Simulation summary

Calculations on C5H13Cl3N2Zn (P21) with r2SCAN+D3(BJ) yield a computed band gap of 5.75 eV. With M05, we obtain for Na2InBiCl6 (R3) a computed band gap of 4.91 eV. With r2SCAN, we obtain for CuCoSnSe4 (Imma) a computed band gap of 0.28 eV. With r2SCAN, we obtain for LaPdSn2 (Pnma) a computed band gap of 0.00 eV.